DFT results

Compound & Space group & Functional & Result \\
\hline
monoclinic Co2Fe8Ga(20-1) surface & C2/m & r²SCAN & work function 4.59 eV \\
tetragonal Ag2HgSe4Si & I-4 & HSE & total magnetic moment per atom 0.00 Bohr magnetons per atom \\